Crystal & Space group & System & Method & Energy relative to the Cm order with 37% unlike pairs [meV/atom] \\
\hline
In3GaAlSb5 & P1 & P1 order with 40% unlike pairs & DFT (PBE) & 0.275 \\